Simulation summary

Ru2Al3 (I4/mmm), (1 0 1) surface plane, 9.0 Å thin film; DFT-PBEsol; specific surface energy 2.77 J/m2
Cs2LiCrBr6 (P-3m1), (11-20) surface plane, 11.2 Å thin film; DFT-PBEsol; maximum local spin moment 2.744 μB
Sr8Sb5Te (I-4), substitutional Ca on the Sr site (site 1 of 2), 1 out of 16; r2SCAN+SOC (remark: doubtful: it includes the strain energy of another functional's geometry); substitutional energy 0.21 eV
Ca2LaIn9 (P4/mmm); DFT-PBEsol; N(E) within ~0.4 eV of E_F 0.496 states/eV per atom
Pt2S3Se (P21/m), sheet, 2 layers; HSE06+D3; mean nearest-neighbor separation 2.388 Å; thickness t measured between outermost atomic centres 8.262 Å; mean layer spacing 5.384 Å
URhIn (P-62m), (10-10) surface plane, 6.2 Å thin film; PBEsol+SOC; computed energy gap 0.00 eV
Ca3Ag2Ga (P4/mmm), substitutional La on the Ca site (next to 8 Ag), La doping level: 8.33%; hybrid DFT (HSE06) (remark: doubtful); N(E) within ~0.4 eV of E_F 0.551 states/eV per atom
YScInAl (P4mm), substitutional Cd on the In site, 1 out of 8; DFT (r2SCAN); lattice parameter along the a axis 3.559 Å; lattice parameter c 7.194 Å; average nearest-neighbor distance at the 14-coordinate dopant site 3.309 Å; relative change in volume per atom -0.162 %
BaCuSeF (P4/nmm), (1 0 0) surface plane, 4.2 Å thin film; hybrid DFT (HSE06); electron affinity χ 2.37 eV
ordered Sn1.5Ge2.5C (Imm2), (1 0 0) surface plane, 7.7 Å thin film; hybrid DFT (HSE06) (remark: doubtful: it includes the strain energy of another functional's geometry); specific surface energy 0.70 J/m2
Na4SnSe4 (P-421c), (101) surface, 10.8 Å film; PBEsol+D3(BJ); electron affinity χ 2.98 eV
calcium orthostannate (Pbam), substitutional Rh on the Ca site, 1 out of 8; B3LYP; computed energy of the lowest unoccupied state relative to the highest occupied state 2.925 eV; total spin moment per cell 3 μB; maximum local spin moment 2.355 μB
Cd8SeTe7 (P3m1), As substituting for Se, 1 in 4; DFT (r2SCAN); lattice parameter along the a axis 4.590 Å; lattice parameter c 30.17 Å; average nearest-neighbor distance at the 4-coordinate dopant site 2.620 Å; relative change in volume per atom -0.134 %
cadmium telluride (Pmmn), (0 0 1) surface plane, 13.8 Å thin film; PET-OMat-S (machine-learned potential); specific surface energy 0.35 J/m2
IrSn (P-3m1); HISS; N(E) within ~0.4 eV of E_F 0.291 states/eV per atom
YPd2Sn, (110) film, about 7 Å thick, with Ni for the outermost Pd; DFT (LDA); computed energy gap 0.00 eV
ScInAl2N4 (P3m1); MN15-L; computed largest energy gap near the Fermi level 1.292 eV; computed energy of the lowest unoccupied state relative to the highest occupied state 1.292 eV
Mg3Zn4S7 (Cm), neutral S vacancy (site 7 of 7), 42-atom cell; DD-r2SCANH; computed largest energy gap near the Fermi level 3.574 eV; computed energy of the lowest unoccupied state relative to the highest occupied state 3.574 eV
MgCo4Ga3 (R-3m), (11-20) surface, 8.1 Å film; HISS (remark: doubtful: it includes the strain energy of another functional's geometry); specific surface energy 2.22 J/m2
NaNdTiO4 (P4/nmm); DFT-PBEsol; maximum local spin moment 2.828 μB
bcc Fe (Im-3m), (110) surface, 11.8 Å film; DFT (LDA); specific surface energy 3.18 J/m2; vs experiment: Fe (Im-3m): mean surface energy = 1.95 J/m²
Sr4PSe2 (Cmcm), S substituting for P, 1 in 6; DFT (r2SCAN); N(E) within ~0.4 eV of E_F 0.420 states/eV per atom
Ta5Mo4 (I4/mmm), (1 1 0) surface plane, 6.8 Å thin film; hybrid DFT (HSE06); N(E) within ~0.2 eV of E_F 0.677 states/eV per atom
SrMg2Rh2 (I4/mmm), neutral Rh vacancy, 25-atom cell, from the pure elements; r2SCAN+D3(BJ)-ATM; formation enthalpy 0.74 eV